α-cristobalite SiO$_2$(101) slab bearing 4.9 single silanols (≡Si-OH) per square nanometer of surface, band of the O-H stretch of weakly hydrogen-bonded OH bonded to Si (the higher in wavenumber of 2 such; 2 modes per cell) at the reacting site before the step O-H* + Hf(NEt2)4 → O-Hf(NEt2)3* + HNEt2, 1.6 nm² surface cell / r2SCAN+rVV10 (remark: such values missed their lab check in r2SCAN+rVV10; rough for a hydrogen-bonded group) / Morse estimate of the anharmonic vibrational wave number: 3582 cm-1